At the HISS level, Sr_Hf in ferroelectric orthorhombic hafnium(IV) oxide (total spin moment of 2 μB in the +2 charge state and 1 μB in the +1 charge state, with a metastable structure in the +1 charge state) (remark: the same atoms are lower as another defect) shows a mass-weighted displacement ΔQ between the charge states (+2/+1) of 4.15 amu^½ Å and a largest displacement of an atom between the charge states (+2/+1) of 0.16 Å.